Relaxed structures from a DFT study of Li on Al's site next to Si on Al's site in AlN (P63mc)

They can include metastable forms, forms that only their symmetry keeps from distorting, and reference structures, such as a clean host or a free molecule. Many lattices were held, and may come from another functional. Learned potentials proposed many of the starting structures, and made any amorphous part.

A supercell with the defect (34 Al, 1 Li, 36 N and 1 Si atoms, charge -1), relaxed in r2SCAN:
72
Lattice="-7.7678 -2.6908 -4.9789 7.7678 2.6908 -4.9789 4.6607 -8.0725 4.9789" pbc="T T T"
N 1.559 -0.889 -8.052
N -1.563 -0.886 -8.048
Al -0.001 -1.815 -7.484
N -1.571 -4.495 -5.554
N 1.577 -4.5 -5.573
N 4.682 -4.509 -5.555
N -3.113 -1.804 -5.573
N -0.014 -1.76 -5.558
N 3.08 -1.794 -5.563
N 4.646 0.898 -5.559
Al 1.558 -6.271 -4.976
Al 4.658 -6.292 -4.975
Al -3.119 -3.607 -4.977
Al 0.003 -3.584 -5.017
Al 3.119 -3.59 -4.979
Al -1.568 -0.921 -4.964
Al 1.544 -0.895 -4.972
Al 4.676 -0.917 -4.985
Al 6.234 1.778 -4.987
N -4.646 -6.284 -3.074
N -1.537 -6.294 -3.077
N 1.552 -6.285 -3.093
N 4.649 -6.287 -3.063
N 7.768 -6.274 -3.072
N -3.115 -3.584 -3.088
N 0.01 -3.591 -3.092
N 3.106 -3.593 -3.075
N 6.215 -3.595 -3.077
N -1.569 -0.902 -3.083
N 1.558 -0.889 -3.082
N 4.651 -0.9 -3.073
N 7.769 -0.896 -2.932
Al -3.096 -7.173 -2.474
Al 0.015 -7.166 -2.495
Al 3.089 -7.177 -2.495
Al 6.211 -7.182 -2.487
Al -4.661 -4.485 -2.482
Al -1.549 -4.479 -2.455
Al 1.546 -4.495 -2.465
Al 4.66 -4.482 -2.484
Al 7.759 -4.482 -2.502
Al -3.107 -1.806 -2.475
Al 3.102 -1.797 -2.49
Al 6.234 -1.777 -2.498
Al 9.304 -1.763 -2.507
Al 4.663 0.887 -2.497
Al 0.002 -1.801 -2.45
N -1.526 -9.831 -0.579
N 6.197 -7.165 -0.585
N 0.108 -7.125 -0.552
N 1.678 -4.662 -0.596
N -1.658 -4.541 -0.629
N 4.681 -4.487 -0.585
N 7.78 -4.477 -0.608
N 10.856 -4.471 -0.6
N 3.094 -1.816 -0.589
N 0.003 -1.666 -0.623
N 3.029 -7.159 -0.55
Al 0.022 -8.969 0.014
Si 1.575 -6.258 0
Al 4.655 -6.265 0.01
Al 7.767 -6.274 0.001
Al -1.55 -6.231 0.003
Li -0.017 -3.583 0.012
Al 3.099 -3.614 0.004
Al 6.222 -3.583 0.004
Al 1.531 -0.905 -0.003
N 1.563 -6.286 1.794
N 4.658 -6.283 1.903
N 7.765 -6.269 1.909
Al 3.117 -7.194 2.49
Al 6.216 -7.182 2.502

A supercell with the defect (34 Al, 1 Li, 36 N and 1 Si atoms, charge -1), relaxed in HSE06:
72
Lattice="-7.7678 -2.6908 -4.9789 7.7678 2.6908 -4.9789 4.6607 -8.0725 4.9789" pbc="T T T"
N 1.559 -0.889 -8.052
N -1.562 -0.885 -8.047
Al 0 -1.815 -7.484
N -1.571 -4.495 -5.554
N 1.577 -4.5 -5.573
N 4.682 -4.509 -5.555
N -3.113 -1.804 -5.573
N -0.014 -1.759 -5.558
N 3.079 -1.794 -5.563
N 4.645 0.899 -5.559
Al 1.558 -6.27 -4.977
Al 4.658 -6.292 -4.976
Al -3.119 -3.607 -4.978
Al 0.003 -3.584 -5.018
Al 3.119 -3.59 -4.979
Al -1.568 -0.921 -4.964
Al 1.544 -0.895 -4.972
Al 4.676 -0.917 -4.986
Al 6.235 1.779 -4.988
N -4.645 -6.284 -3.074
N -1.537 -6.294 -3.076
N 1.552 -6.285 -3.093
N 4.648 -6.287 -3.063
N 7.768 -6.274 -3.072
N -3.115 -3.584 -3.088
N 0.011 -3.591 -3.093
N 3.106 -3.593 -3.075
N 6.216 -3.595 -3.077
N -1.569 -0.902 -3.083
N 1.558 -0.889 -3.082
N 4.652 -0.9 -3.072
N 7.769 -0.897 -2.932
Al -3.096 -7.172 -2.474
Al 0.016 -7.166 -2.494
Al 3.089 -7.177 -2.494
Al 6.211 -7.182 -2.488
Al -4.661 -4.485 -2.483
Al -1.549 -4.479 -2.456
Al 1.546 -4.496 -2.465
Al 4.66 -4.482 -2.485
Al 7.759 -4.482 -2.503
Al -3.107 -1.806 -2.475
Al 3.102 -1.797 -2.49
Al 6.234 -1.777 -2.498
Al 9.304 -1.763 -2.508
Al 4.663 0.888 -2.498
Al 0.002 -1.802 -2.449
N -1.526 -9.831 -0.579
N 6.196 -7.165 -0.585
N 0.111 -7.124 -0.551
N 1.677 -4.664 -0.595
N -1.658 -4.541 -0.629
N 4.682 -4.486 -0.585
N 7.781 -4.477 -0.608
N 10.856 -4.47 -0.601
N 3.094 -1.817 -0.588
N 0.003 -1.668 -0.622
N 3.027 -7.158 -0.548
Al 0.023 -8.969 0.014
Si 1.576 -6.26 0
Al 4.655 -6.264 0.01
Al 7.767 -6.274 0.001
Al -1.549 -6.23 0.003
Li -0.018 -3.585 0.013
Al 3.099 -3.615 0.004
Al 6.223 -3.582 0.004
Al 1.531 -0.905 -0.004
N 1.563 -6.286 1.791
N 4.658 -6.283 1.903
N 7.765 -6.268 1.91
Al 3.117 -7.194 2.489
Al 6.216 -7.182 2.502

A supercell with the defect (34 Al, 1 Li, 36 N and 1 Si atoms, charge -1), relaxed in PBEsol:
72
Lattice="-7.7678 -2.6908 -4.9789 7.7678 2.6908 -4.9789 4.6607 -8.0725 4.9789" pbc="T T T"
N 1.561 -0.889 -8.052
N -1.563 -0.885 -8.047
Al 0 -1.814 -7.489
N -1.57 -4.494 -5.558
N 1.579 -4.5 -5.576
N 4.684 -4.509 -5.554
N -3.113 -1.804 -5.573
N -0.013 -1.758 -5.563
N 3.082 -1.794 -5.562
N 4.644 0.899 -5.557
Al 1.557 -6.27 -4.974
Al 4.657 -6.294 -4.974
Al -3.118 -3.606 -4.979
Al 0.004 -3.583 -5.025
Al 3.121 -3.59 -4.98
Al -1.567 -0.921 -4.966
Al 1.544 -0.895 -4.973
Al 4.678 -0.916 -4.986
Al 6.234 1.776 -4.986
N -4.644 -6.283 -3.073
N -1.537 -6.292 -3.076
N 1.551 -6.283 -3.09
N 4.648 -6.287 -3.061
N 7.769 -6.274 -3.071
N -3.113 -3.584 -3.088
N 0.01 -3.59 -3.1
N 3.104 -3.593 -3.074
N 6.215 -3.596 -3.076
N -1.568 -0.903 -3.082
N 1.556 -0.891 -3.082
N 4.651 -0.9 -3.073
N 7.77 -0.898 -2.941
Al -3.095 -7.173 -2.473
Al 0.014 -7.166 -2.492
Al 3.088 -7.176 -2.493
Al 6.212 -7.181 -2.487
Al -4.659 -4.485 -2.483
Al -1.546 -4.477 -2.458
Al 1.543 -4.492 -2.465
Al 4.659 -4.482 -2.484
Al 7.76 -4.481 -2.501
Al -3.107 -1.806 -2.474
Al 0.001 -1.804 -2.45
Al 3.101 -1.797 -2.491
Al 6.233 -1.779 -2.502
Al 9.306 -1.766 -2.511
Al 4.662 0.888 -2.498
N -1.527 -9.833 -0.577
N 6.196 -7.165 -0.584
N 0.107 -7.126 -0.551
N 1.667 -4.654 -0.592
N -1.646 -4.534 -0.625
N 4.68 -4.486 -0.584
N 7.781 -4.476 -0.606
N 10.855 -4.473 -0.598
N 3.094 -1.816 -0.589
N 0.003 -1.681 -0.617
N 3.028 -7.158 -0.548
Al 0.022 -8.969 0.015
Si 1.573 -6.258 0
Al 4.653 -6.264 0.01
Al 7.765 -6.273 0.002
Al -1.547 -6.231 0.002
Li -0.015 -3.585 0.016
Al 3.097 -3.612 0.004
Al 6.222 -3.582 0.004
Al 1.532 -0.906 -0.004
N 1.563 -6.286 1.796
N 4.657 -6.282 1.905
N 7.763 -6.269 1.911
Al 3.117 -7.194 2.491
Al 6.214 -7.183 2.502

A supercell with the defect (34 Al, 1 Li, 36 N and 1 Si atoms, charge -1), relaxed in RPBE:
72
Lattice="-7.7678 -2.6908 -4.9789 7.7678 2.6908 -4.9789 4.6607 -8.0725 4.9789" pbc="T T T"
N 1.561 -0.889 -8.052
N -1.563 -0.885 -8.047
Al 0 -1.816 -7.49
N -1.57 -4.494 -5.558
N 1.579 -4.5 -5.576
N 4.684 -4.509 -5.553
N -3.113 -1.804 -5.573
N -0.013 -1.759 -5.563
N 3.083 -1.794 -5.562
N 4.645 0.898 -5.556
Al 1.557 -6.27 -4.975
Al 4.658 -6.294 -4.974
Al -3.118 -3.607 -4.979
Al 0.004 -3.583 -5.023
Al 3.12 -3.59 -4.98
Al -1.567 -0.921 -4.966
Al 1.544 -0.895 -4.973
Al 4.68 -0.917 -4.986
Al 6.235 1.775 -4.987
N -4.645 -6.283 -3.073
N -1.538 -6.292 -3.075
N 1.551 -6.283 -3.09
N 4.648 -6.287 -3.061
N 7.769 -6.274 -3.071
N -3.113 -3.585 -3.087
N 0.01 -3.59 -3.098
N 3.103 -3.593 -3.074
N 6.215 -3.595 -3.076
N -1.567 -0.903 -3.082
N 1.556 -0.891 -3.081
N 4.651 -0.9 -3.073
N 7.77 -0.897 -2.949
Al -3.096 -7.172 -2.474
Al 0.014 -7.166 -2.493
Al 3.088 -7.176 -2.493
Al 6.212 -7.181 -2.488
Al -4.659 -4.485 -2.483
Al -1.546 -4.477 -2.456
Al 1.542 -4.492 -2.464
Al 4.659 -4.481 -2.485
Al 7.76 -4.481 -2.502
Al -3.107 -1.806 -2.474
Al 3.101 -1.797 -2.491
Al 6.234 -1.778 -2.503
Al 9.304 -1.764 -2.511
Al 4.662 0.887 -2.498
Al 0.002 -1.804 -2.448
N -1.527 -9.834 -0.577
N 6.196 -7.165 -0.584
N 0.106 -7.126 -0.551
N 1.661 -4.651 -0.589
N -1.641 -4.532 -0.623
N 4.679 -4.485 -0.584
N 7.78 -4.476 -0.606
N 10.856 -4.474 -0.598
N 3.094 -1.816 -0.588
N 0.004 -1.688 -0.615
N 3.028 -7.158 -0.549
Al 0.022 -8.969 0.014
Si 1.572 -6.256 0
Al 4.653 -6.264 0.009
Al 7.765 -6.273 0.002
Al -1.547 -6.23 0.002
Li -0.013 -3.587 0.016
Al 3.096 -3.612 0.004
Al 6.222 -3.582 0.004
Al 1.531 -0.907 -0.004
N 1.563 -6.286 1.797
N 4.657 -6.282 1.905
N 7.763 -6.269 1.911
Al 3.117 -7.194 2.491
Al 6.214 -7.183 2.502
